First-principles data

| Compound | Symmetry | Case | Theory | Result | measured |
|---|---|---|---|---|---|
| In3Li5O4 | C2/m | - | WC | density of states within about 0.4 eV of the Fermi energy 0.184 states/eV per atom | - |
| Hf$_{2}$Ag | Cmcm | - | LDA | density of states within about 0.4 eV of the Fermi energy 0.975 states/eV per atom | - |
| B$_{2}$NP | P3m1 | - | rev-vdW-DF2 | density of states within about 0.4 eV of the Fermi energy 0.232 states/eV per atom | - |
| CrNbS$_{4}$ | Cmmm | opposite spins on successive (110) layers | revPBE | density of states within about 0.4 eV of the Fermi energy 0.388 states/eV per atom; maximum local spin moment 2.691 Bohr magnetons; energy relative to the FM-initialized state -135.1 meV per Cr atom | - |
| manganese | Fmmm | under 20 GPa | PBEsol | density of states within about 0.4 eV of the Fermi energy 1.775 states/eV per atom; maximum local spin moment 0.908 Bohr magnetons | Mn (γ) at ambient pressure: ordered moment = 2.3 μB (for Mn, antiferromagnetic state) |
| ordered ZrSe$_{0.5}$Te$_{1.5}$ | Pm | fixed Mo$_{2}$SeTe$_{3}$ cell | LDA | density of states within about 0.4 eV of the Fermi energy 0.464 states/eV per atom | - |
| ordered VSe$_{1.5}$Te$_{0.5}$ | Pmn2$_{1}$ | fixed Mo$_{2}$Se$_{3}$Te cell | LDA | density of states within about 0.4 eV of the Fermi energy 0.619 states/eV per atom; DOS spin polarization near E$_{F}$ -14.51 %; maximum local spin moment 0.812 Bohr magnetons | - |
| monoclinic Hf1 Sn1 Te8 W2 | No. 12 | - | LDA | density of states within about 0.4 eV of the Fermi energy 0.511 states/eV per atom | - |
| Ru$_{2}$CoPdSi$_{8}$ | R3m | under 6 GPa | PBE | density of states within about 0.4 eV of the Fermi energy 0.345 states/eV per atom | - |
| Ti$_{3}$NbAl$_{2}$C$_{2}$ | P3m1 | - | PBEsol | density of states within about 0.4 eV of the Fermi energy 0.362 states/eV per atom | - |
| Hf$_{6}$ZrN$_{7}$ | C2/m | under biaxial strain of +0.8% in the (001) plane | r2SCAN | density of states within about 0.4 eV of the Fermi energy 0.306 states/eV per atom; E$_{strained}$ − E$_{unstrained}$ 2.372 meV/atom; mean biaxial stress (tension positive) 4.318 GPa | - |
| TiFeO4 | C222 | - | PBEsol | density of states within about 0.4 eV of the Fermi energy 0.408 states/eV per atom; maximum local spin moment 2.100 Bohr magnetons | - |
| MnFe$_{2}$Pd$_{3}$Ni$_{6}$ | Pmm2 | - | r2SCAN | density of states within about 0.4 eV of the Fermi energy 0.540 states/eV per atom; DOS spin polarization near E$_{F}$ -47.27 %; maximum local spin moment 3.748 Bohr magnetons | - |
| WTaO$_{4}$ | P-42$_{1}$m | - | PBEsol | density of states within about 0.4 eV of the Fermi energy 0.373 states/eV per atom | - |
| Zr$_{2}$SnMoSe$_{8}$ | P2/m | - | LDA | density of states within about 0.4 eV of the Fermi energy 0.412 states/eV per atom | - |
| ordered Ge$_{0.25}$Si$_{1.75}$C | P3m1 | - | LDA | density of states within about 0.4 eV of the Fermi energy 0.206 states/eV per atom | - |
| AuAlS$_{2}$ | P4/mmm | under biaxial strain of +1% in the (010) plane, other dimensions fixed | LDA | density of states within about 0.4 eV of the Fermi energy 0.336 states/eV per atom | - |
| MnFe$_{2}$Pt$_{4}$Ni$_{5}$ | P4mm | +3% uniaxial strain parallel to [001] | PBE | density of states within about 0.4 eV of the Fermi energy 0.845 states/eV per atom; DOS spin polarization near E$_{F}$ -34.57 %; maximum local spin moment 3.388 Bohr magnetons | - |
| HfZr$_{2}$N$_{3}$ | P-3m1 | - | revPBE | density of states within about 0.4 eV of the Fermi energy 0.331 states/eV per atom | - |
| NbWMo$_{2}$S$_{8}$ | Pmm2 | +2.4% uniaxial strain parallel to [100] | WC | density of states within about 0.4 eV of the Fermi energy 0.289 states/eV per atom | - |
| Si$_{6}$Ge$_{3}$CSn$_{2}$ | Cm | under biaxial strain of -2.25% in the (001) plane | PBEsol | density of states within about 0.4 eV of the Fermi energy 0.138 states/eV per atom | - |
| Ag$_{3}$CuNi$_{2}$Sn$_{2}$ | Pm | under biaxial strain of +1% in the (001) plane | LDA | density of states within about 0.4 eV of the Fermi energy 0.432 states/eV per atom | - |
| W$_{2}$MoVS$_{8}$ | Pmm2 | +2% uniaxial strain parallel to [001] | PBE+D3(BJ) | density of states within about 0.4 eV of the Fermi energy 0.241 states/eV per atom; E$_{strained}$ − E$_{unstrained}$ 4.293 meV/atom; uniaxial normal stress (compression negative) 4.197 GPa | - |
| TiRe$_{3}$S$_{4}$Te$_{4}$ | R3m | - | PBEsol | density of states within about 0.4 eV of the Fermi energy 0.489 states/eV per atom | - |